When a Zn atom (neighbours O at 1.89, 1.95, 1.99 and 2.10 Å; nearest metal In at 2.98 Å; 3.66 Å from the defect) at an O vacancy holding two H (charge +1; as two H on metals; the missing O was bonded to 2 In and 1 Ga; nearest metals Ga at 1.7 Å, In at 2.0 Å, In at 2.4 Å, Ga at 3.3 Å and Zn at 3.9 Å) in amorphous InGaZnO4 of low density (4.75 g/cm³) is calculated with DFT-r2SCAN (remark: a learned potential made the glass; the structure isn't a minimum in HSE06; this form is never the stable one in HSE06), the s-like net spin within the atom's PAW radius is 0.000 electrons, the p contribution to the atom's net spin in its projector augmented-wave (PAW) sphere is 0.002 electrons and the d contribution to the atomic spin moment inside the PAW sphere is 0.004 electrons.